Simulation summary

Formula	Space group	Method	Remark	Energy relative to the I41/amd structure [meV/atom]
CeSn	Pm-3m	HSE03	doubtful: the cells may be in different spin or electronic states, so their differences needn't come from the stated change	-286.0
AuAg	R-3m	LDA (VWN)	doubtful: it includes the strain energy of another functional's geometry	10.24